Calculated properties

When NbSe2IBr in P-1 is calculated with r2SCAN+rVV10, the mean Bader charge (Nb) is 1.57 e, the mean Bader charge (Se) is -0.28 e, the mean Bader charge (I) is -0.43 e and the mean Bader charge (Br) is -0.58 e.
When PuY$_3$Rb$_4$O$_8$ in R$\bar{3}$m is calculated with r2SCAN+U, the mean Bader charge (Rb) is 0.80 e, the mean Bader charge (Y) is 2.17 e, the mean Bader charge (Pu) is 2.01 e and the mean Bader charge (O) is -1.47 e.
We ran r²SCAN on Ag$_9$Pd$_2$Sr$_3$ in Immm and found that its mean Bader charge (Sr) is 1.41 e, its mean Bader charge (Pd) is -0.53 e and its mean Bader charge (Ag) is -0.35 e.
We ran r²SCAN on Zn3Al24O40 in Cm and found that its mean Bader charge (Zn) is 1.35 e, its mean Bader charge (Al) is 2.58 e and its mean Bader charge (O) is -1.65 e.
We ran r²SCAN on Zr5AlPb3 in P63/mcm and found that its mean Bader charge (Zr) is 1.05 e, its mean Bader charge (Al) is -0.87 e and its mean Bader charge (Pb) is -1.46 e.
We ran r²SCAN on ZnPdZr$_2$ in P4/mmm and found that its mean Bader charge (Zr) is 1.29 e, its mean Bader charge (Pd) is -1.63 e and its mean Bader charge (Zn) is -0.94 e.
We ran r²SCAN on Nb$_2$SrS$_4$ in Pbcm and found that its mean Bader charge (Sr) is 1.53 e, its mean Bader charge (Nb) is 1.53 e and its mean Bader charge (S) is -1.15 e.
We ran r2SCAN+rVV10 on LaCs$_3$P$_2$S$_8$ in P2$_1$ and found that its mean Bader charge (Cs) is 0.83 e, its mean Bader charge (La) is 1.95 e, its mean Bader charge (P) is 1.61 e and its mean Bader charge (S) is -0.96 e.
We ran r²SCAN on TcCdF$_6$ in R$\bar{3}$ and found that its mean Bader charge (Cd) is 1.58 e, its mean Bader charge (Tc) is 2.45 e and its mean Bader charge (F) is -0.67 e.
We ran r²SCAN on MnLi$_2$S$_2$ in Ibam and found that its mean Bader charge (Li) is 0.90 e, its mean Bader charge (Mn) is 1.09 e and its mean Bader charge (S) is -1.44 e.
We ran r²SCAN on Sn$_3$AgPt$_4$Ca$_2$ in P$\bar{4}$m2 and found that its mean Bader charge (Ca) is 1.47 e, its mean Bader charge (Pt) is -1.11 e, its mean Bader charge (Ag) is -0.09 e and its mean Bader charge (Sn) is 0.53 e.
We ran r2SCAN+rVV10 on Na4HgSe3 in Cc and found that its mean Bader charge (Na) is 0.84 e, its mean Bader charge (Hg) is 0.25 e and its mean Bader charge (Se) is -1.20 e.
We ran r²SCAN on Zn$_2$Ni$_3$Ti$_2$ in R$\bar{3}$m and found that its mean Bader charge (Ti) is 1.40 e, its mean Bader charge (Ni) is -0.90 e and its mean Bader charge (Zn) is -0.06 e.
When Cu$_3$SrGe$_2$ in C2/m is calculated with r²SCAN, the mean Bader charge (Sr) is 1.37 e, the mean Bader charge (Cu) is -0.09 e and the mean Bader charge (Ge) is -0.54 e.
We ran r2SCAN+rVV10 on Cs3RbTl2H6 in P-3m1 and found that its mean Bader charge (Cs) is 0.77 e, its mean Bader charge (Rb) is 0.76 e, its mean Bader charge (Tl) is 0.09 e and its mean Bader charge (H) is -0.54 e.
When PtSe2 in R-3m is calculated with r2SCAN+rVV10, the mean Bader charge (Pt) is 0.18 e and the mean Bader charge (Se) is -0.09 e.
We ran r²SCAN on AmPa$_4$O$_{10}$ in R$\bar{3}$m and found that its mean Bader charge (Pa) is 2.78 e, its mean Bader charge (Am) is 2.02 e and its mean Bader charge (O) is -1.32 e.
We ran r2SCAN+rVV10 on H$_2$TeO$_4$ in Pc and found that its mean Bader charge (H) is 0.65 e, its mean Bader charge (Te) is 3.52 e and its mean Bader charge (O) is -1.21 e.
We ran r2SCAN+rVV10 on In$_2$BiRbBr$_6$ in R3 and found that its mean Bader charge (Rb) is 0.85 e, its mean Bader charge (Bi) is 1.54 e, its mean Bader charge (In) is 0.73 e and its mean Bader charge (Br) is -0.64 e.
We ran r²SCAN on alpha-Sn$_2$Bi$_2$O$_7$ in Cc and found that its mean Bader charge (Bi) is 1.97 e, its mean Bader charge (Sn) is 2.60 e and its mean Bader charge (O) is -1.30 e.
We ran r²SCAN on Rb$_2$W$_3$O$_{12}$Te in P31c and found that its mean Bader charge (Rb) is 0.92 e, its mean Bader charge (W) is 3.13 e, its mean Bader charge (Te) is 2.42 e and its mean Bader charge (O) is -1.14 e.
When U6Co in I4/mcm is calculated with r²SCAN, the mean Bader charge (U) is 0.15 e and the mean Bader charge (Co) is -0.90 e.
We ran r2SCAN+rVV10 on CdTl$_2$RbCl$_5$ in Immm and found that its mean Bader charge (Rb) is 0.89 e, its mean Bader charge (Tl) is 0.75 e, its mean Bader charge (Cd) is 1.21 e and its mean Bader charge (Cl) is -0.72 e.
We ran r²SCAN on MoPt2 in Cmcm and found that its mean Bader charge (Mo) is 1.08 e and its mean Bader charge (Pt) is -0.54 e.